According to LAK on r2SCAN geometries, an O atom (bonded to 3 In at 2.04 to 2.12 Å) in amorphous In-Ga-Zn oxide (In:Ga:Zn = 10:1:1) (defect-free, quenched sample 6) (remark: such values missed their lab check; a learned potential made the glass) has a ¹⁷O QCC (C_Q) of 5.10 MHz. At the GGA-PBEsol level, the Co solute atom at the (111) surface of Cu (#225) (unreconstructed, with the A step (close-packed, with a square microfacet), on the vicinal (557) surface with terraces 12.4 Å wide, one Co per 7.6 Å of step, with Co in place of a step-edge Cu atom) (remark: converged only to about 0.04 eV) shows a work function change relative to the clean surface of 0.06 eV. According to r2SCAN+rVV10, a single Mg adatom at a B step (with a triangular microfacet) of Zn(0001) has a nearest-neighbor Zn distance at the step foot of 2.71 Å, a q_Bader at the step foot of 1.32 e and an absolute Hirshfeld spin moment at the foot of the step of 0.00 μ_B. At the DD-r2SCAN level, Ca on Ga's site next to Mn on Ga's site in wurtzite GaN (P63mc) (net spin 3 μB at charge 0 and 4 μB at charge -1) shows a (0/−) acceptor level above the valence band of 1.50 eV and a (0/−) acceptor level below the conduction band of 2.19 eV. At the LAK on r2SCAN geometries level, an O atom (neighbours Ga at 1.88 Å (which has 4 O), Ga at 1.90 Å (5 O), Ga at 1.91 Å (4 O); 2.16 Å from the defect) at an O vacancy (charge +2; the missing O was bonded to 2 Ga and 1 Zn; nearest metals Ga at 2.1 Å, Ga at 2.5 Å, Zn at 2.6 Å, Ga at 2.9 Å and Ga at 3.3 Å) in amorphous GaZnO_x (Ga/Zn = 5/1) (remark: such values missed their lab check; a learned potential made the glass; includes a lasting rearrangement of the glass) shows a ¹⁷O QCC (C_Q) of 6.11 MHz and a quadrupolar asymmetry parameter ηQ of 0.18. At the r²SCAN level, a free-standing 1.26 nm thick (101) film of Ru2Al3 (I4/mmm) (21 atomic layers, both faces Al-terminated and cut 0.58 Å above the next Al layer) shows a relaxed interlayer distance between layers 1 and 2 from the top of 0.327 Å, a relaxed interlayer distance between layers 2 and 3 from the top of 0.571 Å and a relaxed interlayer distance between layers 3 and 4 from the top of 0.528 Å. At the PBEsol on HSE06 geometries level, a Ga substitutional on Zr adjacent to interstitial F (Ga_Zr–F_i) in monoclinic O2Zr (charge -1, spin 1/2, about C1 symmetry, nucleus: O with 3 Zr at 2.06 to 2.14 Å, 2.49 Å from the atom with the most spin) (remark: this charge is never the stable one) shows an isotropic part of the ¹⁷O hyperfine tensor of -5.02 MHz, a ¹⁷O anisotropic hfi parameter (A∥ − a)/2 of -8.38 MHz, a ¹⁷O quadrupolar coupling constant CQ of -0.75 MHz and a Voronoi spin population of the atom of 0.051 electrons. According to GGA-PBEsol, a single Ir adatom on graphene with its in-plane lattice constant expanded by 3% in both directions (remark: the same calculation in r2SCAN+rVV10 missed its lab check on metal adatoms) has an adsorption energy referenced to the isolated gas-phase atom (negative if bound) of -2.281 eV. According to r²SCAN, Hf on In's site next to interstitial F in InGaZnO4 (P2/m) (with its cations ordered, on the In site with 6 O neighbours at a mean 2.19 Å, net spin 0 μB at charge +2 and 1 μB at charge +1) (remark: the same atoms are lower as another defect; a lower electronic state was found; one charge would lose its carrier to a band; one vibration describes it poorly; from an extrapolated curve; such barriers missed their lab check, and real ones can be far lower) has an Eb,n (classical, CC diagram, q = +2 before capture) of 0.03 eV. According to PBEsol on HSE06 geometries, a Si dangling bond (backed by three O) with added OH (charge 0; 4.5 Å into the amorphous SiO2 from the interface; nearest its centre are O at 0.5 Å, H at 1.0 Å and Si at 1.3 Å) in a stack of SiO2 on Si0.75Ge0.25(110) strained to Si (remark: atoms' shifts narrowly missed their lab check; one small model of the interface) has a change in initial-state O 1s binding energy caused by the defect at one atom 4.2 Å from its centre of -0.06 eV. According to transition-state theory with Eckart tunneling on ωB97M-V//ωB97X-D3(BJ), the gas-phase ligand exchange GeH3CH3 + Al(CH3)3 → GeH2(CH3)2 + AlH(CH3)2 (remark: not checked against measurements) has a log10 of the per-collision reaction probability at 100 °C in the high-pressure limit of -20.4, a log10 of the per-collision reaction probability at 200 °C in the high-pressure limit of -17.2, a log10 of the per-collision reaction probability at 300 °C in the high-pressure limit of -15.1 and a log10 of the per-collision reaction probability at 400 °C in the high-pressure limit of -13.6. At the rev-vdW-DF2 level, the band of the symmetric C-H stretch of CH3 bonded to Si (3 modes per cell) at the reacting site after the step SiMe3(NMe2) → SiMe3* + NMe2* on bare InP(110) (1.5 nm² cell) (remark: not checked against measurements; the product may have lower forms) shows a surface-normal component of the infrared intensity per cell of 3.2 km/mol. At the r²SCAN level, an O vacancy near the interface of monoclinic HfO2 with its (001) face on amorphous SiO2 (0.6 Å into the amorphous SiO2 from interface 1) (remark: one site in one model; one charge is only metastable; the same calculation in HSE06 missed its lab check) shows a trap energy above the monoclinic HfO2 valence band, 0/-1 transition of 4.74 eV and a trap energy above the monoclinic HfO2 valence band, -1/-2 transition of 5.08 eV. At the TASK on r2SCAN geometries level, MgZnO2 (Pmc21) with Ge on 3.12% of the Mg sites (6.6×10²⁰ cm⁻³) (ordered alloy, periodic array of neutral dopants, at the undoped r2SCAN lattice, no spin-orbit coupling) (remark: not checked against measurements) shows a calculated first moment of the Ge s gap-state energy referenced to the VBM of 1.61 eV, a calculated minimum energy of the Ge s in-gap band above the VBM of 1.57 eV, a calculated upper edge of the Ge s impurity band in the gap, above the VBM of 1.62 eV, an occupancy of the Ge s gap level of 100 % and a share on Ge of the Ge s level in the gap of 30 %. At the optB88-vdW//rev-vdW-DF2 level, the elementary step IrCl(CO)3* → Ir(CO)3* + Cl* on Zn-covered Ir(111) with 15.5 preadsorbed Zn atoms per nm² (1.03 nm² cell) (remark: the same calculation in rev-vdW-DF2 missed its lab check on clean surfaces' barriers; DFT didn't follow the whole path) shows a transition-state energy relative to the gas-phase reactant of -1.26 eV. At the r2SCAN molecular dynamics level, one impact of a neutral 15 eV Ar atom on CH3-functionalized amorphous SiO2 (4.1 Si-CH3 per nm²) (incident along the normal, aimed at a point 0.1 Å from the highest Si atom, on a line that passes 1.28 Å from H 1.7 Å above the top and 1.40 Å from C 0.8 Å above the top, slab at 0 K, depths below the host's highest atom, negative above it) (remark: the total energy wasn't well conserved; one trajectory, not a mean; a learned potential made the glass) shows a slab kinetic energy at 1.3 fs of 0.00 eV, a slab kinetic energy at 8.8 fs of 0.00 eV, a slab kinetic energy at 16.3 fs of 0.05 eV, a slab kinetic energy at 23.8 fs of 0.61 eV, a slab kinetic energy at 32.8 fs of 2.19 eV and a slab kinetic energy at 44.8 fs of 4.10 eV. According to rev-vdW-DF2 on r2SCAN+rVV10 geometries, the reaction P-O + CH3OH → P-OCH3 + H-O of one molecule with one P-O bond in glassy phosphosilicate network of composition Si32P4O74 with 0.125 P atoms per Si (at one 1.56 Å bond picked as typical, with the attacked P bonded to 4 O, and the leaving O to 1 P and 1 Si at an angle of 144° to the bond) (remark: not checked against measurements; the glass is a bond-switching model) has an encounter complex energy relative to the infinitely separated molecule and glass of -0.58 eV. According to r2SCAN-D4/SMD//B3LYP-D4, the aqueous-phase hydrolysis of the Ta-O linkage by water in the TaO(OH)2-OTaO(OH)2 cluster representing Ta2O5 (1 further explicit water, in pure water, hydrolysis) (remark: this method missed its lab check; includes the metal's uptake of water; the metal may hold too few waters; forms with a further bridge, which can be much lower, were left out) has a Gibbs energy change ΔG for forming the prereaction complex from the separated reactants at 25 °C of -43.6 kJ/mol and a Gibbs free energy of the product complex relative to the separated reactants at 25 °C of 10.7 kJ/mol. According to HSE, a S substitutional on C adjacent to a missing Si atom (S_C–v_Si) in 4H-CSi (#186) (4H polytype, charge +1, spin 3/2, on the hexagonal site of Si and the quasi-cubic site of C, about Cs symmetry) (remark: such values missed their lab check; a state with opposed spins is lower; the ground state is unsure; not corrected for spin contamination; values under 150 MHz may be the supercell's) has an axial ZFS DSS from the spin-spin interaction alone of 1197 MHz and a magnitude of the spin-spin contribution to the fine-structure parameter E of 3 MHz. At the rev-vdW-DF2 level, the ZrSSe-on-GaSe heterobilayer in the AbbA CbA stacking, ZrSSe planes S-Zr-Se bottom to top (sites lettered from the bottom, anions in capitals, strained to a common lattice) (remark: not checked against measurements; sensitive to the choice of valence shells) shows an energy with respect to the AbbA BaC stacking configuration of -16.80 meV per unit cell and a d_int (distance between the layers' facing atomic planes) of 3.039 Å. At the HSE06 on r2SCAN geometries level, V-doped 4H-SiC (P6₃mc, 3.0×10²¹ cm⁻³, 6.25% of Si sites substituted) (periodic array of neutral dopants, site beside 4 C (quasi-cubic), at the undoped r2SCAN lattice, no spin-orbit coupling) (remark: not checked against measurements) shows an ε̄_d(min) − EV of the V d level in the conduction band, minority spin of 4.35 eV, an onset of the minority-spin V d-derived conduction-band states above the VBM of 3.21 eV, a minority-spin V d CB-resonance top, E − E_VBM of 6.04 eV, an occupancy of the minority-spin V d resonance in the conduction band of 0.0 % and a fraction of the minority-spin V d conduction-band state localized on V of 58 %. According to r2SCAN+rVV10, initially bare In0.5Ga0.5As(110), after adsorbing 4.1 Cl per nm² (1.46 nm² cell) (remark: a rebuilt layer, which a real surface needn't reach; the alloy is an ordered stand-in) has a Q_Bader (mean, before modification) of surface As that ends up bonded to 1 added Cl of -0.65 e, a mean net atomic charge (Bader) after modification, surface As with 1 added Cl neighbors of 0.09 e, an average initial length of the As–Ga back bonds left unbroken by the modification, for surface As atoms that bond to 1 added Cl of 2.452 Å and an average length of the unbroken As–Ga back bonds after surface modification, for surface As atoms with 1 added Cl attached of 2.515 Å. At the binary-encounter-Bethe (BEB) theory on G0W0 levels//ωB97X-D3(BJ) level, gaseous Cp (name: cyclopentadienyl radical) (remark: not checked against measurements) shows a rate coefficient for ionization by electron impact (Maxwell–Boltzmann distribution, k_BT_e = 2 eV) of 5e-16 m³/s, a rate coefficient for ionization by electron impact (Maxwell–Boltzmann distribution, k_BT_e = 3 eV) of 3.3e-15 m³/s, a rate coefficient for ionization by electron impact (Maxwell–Boltzmann distribution, k_BT_e = 5 eV) of 1.8e-14 m³/s and a rate coefficient for ionization by electron impact (Maxwell–Boltzmann distribution, k_BT_e = 10 eV) of 8.8e-14 m³/s. At the r2SCAN-D4//ωB97X-D3(BJ) level, the gas-phase ligand exchange RuH(O)F3 + BH3 → RuH2(O)F2 + BH2F (remark: not checked against measurements; a species has a lower, rearranged form) shows an enthalpy of reaction at 298 K of -165.5 kJ/mol. According to r2SCAN+rVV10, the band of the symmetric C-H stretch of CH2 bonded to Al and C (one mode per cell) at the reacting site after the step O-H* + AlEt3 → O-AlEt2* + C2H6 on hydroxylated monoclinic HfO2(-111), with 2.3 terminal OH and 2.3 bridging OH per nm² (1.3 nm² cell) (remark: the product may have lower forms) has an average interatomic distance in the bonds that stretch of 1.099 Å and a bond-parallel Cartesian force constant k∥ between the two bonded atoms of 28.6 eV/Å². According to HSE, a Si vacancy with added 3 H near the interface of SiO2 on Si(001) (model 2) (2.7 Å into the Si from interface 1) (remark: one site in one model) has a net spin moment, q = -1 of 0.00 μ_B. At the DD-RSH-CAM level, a Be substitutional on Pb (Be_Pb) in galena (PbS) (remark: this method missed its lab check) shows a sole stable charge state of 0.00 e. At the r2SCAN+rVV10 level, the reaction CH2* → CH* + H* (decomposition of an adsorbed fragment; the group's H moves to a surface Ge atom that is three or more bonds from its site) bridging neighbouring atoms of two dimers in one row (Ge and Ge) on otherwise clean Si(001)-2×1, with its top layer of Ge (2.36 nm² cell) (remark: not checked against measurements; the surface rearranged as it relaxed) shows a reaction energy (to the product, at the best site found) of 0.30 eV. According to TASK, O on N's site with added H near the interface of Si3N4 on the polar faces of GaN (1.4 Å into the GaN from interface 1, the Ga face, (0001), of GaN against Si3N4) (remark: one site in one model; shallow levels aren't counted; its depth differs with its charge) has a charge state with minimum formation energy at the GaN VBM of 2 e and a favored charge state under n-type-limit conditions, EF = EC of GaN of 0.00 e. At the HSE06 + one-dimensional multiphonon theory level, Fe on Sn's site in rutile SnO2 (P42/mnm) (net spin 4 μB at charge 0 and 5 μB at charge -1) (remark: from an extrapolated curve; other routes probably dominate; such values missed their lab check badly, and real capture can be far faster) shows a hole capture cross-section σp at 300 K via direct multiphonon emission, defect charge q = -1 before capture of 2.6e-17 cm², a hole capture cross-section σp at 150 K via direct multiphonon emission, defect charge q = -1 before capture of 5.4e-17 cm², a hole capture cross-section σp at 450 K via direct multiphonon emission, defect charge q = -1 before capture of 1.6e-17 cm², a hole capture coefficient Cp at 300 K by direct multiphonon capture, initial charge state -1 of 2.6e-10 cm³/s and an activation energy of the hole capture cross section near 300 K for charge state -1 of -0.03 eV. According to CCSD(T)//ωB97X-D3(BJ), the reaction CpIn(g) + PH3(g) → In(PH2)(g) + C5H6(g) (remark: the same calculation in ωB97M-V missed its lab check on activation energies; its basis overbinds saddles with such heavy atoms, so the barrier is probably too low) has an enthalpic barrier at 298 K from infinitely separated reactants along the singlet reaction path of 142.7 kJ/mol. According to harmonic transition-state theory on optB88-vdW//rev-vdW-DF2, the reaction Ti(CH2)(CH3)Cp2* → Ti(CH3)Cp2* + CH2* on Si/Ti-terminated Ti5Si3(0001) (remark: the same calculation in rev-vdW-DF2 missed its lab check on barriers; a bond is so stretched that an adsorbate may be little more than its pieces; the program warned about an electronic state; an adsorbate's ring lies on the surface, and has nearly left its metal; the barrier may be far too high, as the path may not begin at the reactant's lowest pose) has a log₁₀ of the forward rate constant kf (s⁻¹) at 200 °C of 2.9, a log₁₀ of the forward rate constant kf (s⁻¹) at 300 °C of 4.6 and a log₁₀ of the forward rate constant kf (s⁻¹) at 400 °C of 5.8.